Calculated properties

Task: estimate the RPBE result for epsilon-Cu3Sn (Pmmn) (with the a axis shorter than b) (remark: not checked against measurements).
Answer: ballistic conductance per unit area across the (111) plane 0.725 ×10¹⁵ S/m² and direction-averaged specific Sharvin conductance 0.721 ×10¹⁵ S/m²

Task: estimate the HSE result for BaSn5 (P6/mmm, #191) (r2SCAN-relaxed structure).
Answer: ballistic conductance per unit area across the (0001) plane 0.283 ×10¹⁵ S/m², ballistic conductance per unit area across the (10-10) plane 0.672 ×10¹⁵ S/m², ballistic conductance per unit area across the (11-20) plane 0.683 ×10¹⁵ S/m² and ballistic conductance per unit area across the (10-11) plane 0.598 ×10¹⁵ S/m²